aminated monoclinic HfO<sub>2</sub>(001) (bridging NH<sub>2</sub>: 3.8 nm⁻², bridging OH: 3.8 nm⁻²), surface Hf atom (bonded to 5 O and N, and to O of the adsorbate; 1.2 Å below the adsorbate-free surface's top heavy atom) beside reacted hexafluoroacetylacetone (enol) (split into C5HF6O2 (on Hf) and H (on O)), coverage 0.95 per nm²; r2SCAN ΔSCF on r2SCAN+rVV10 geometries (remark: its lab check passed, but had no case like this; the surface is metastable, as it has a lower form; its calibration, in a metal, may not carry over; other products may be lower; less sure for a transition metal in a compound); Hf 4f7/2 binding energy (referenced to the vacuum level of the adsorbate-free surface, calibrated to one measured line) 21.06 eV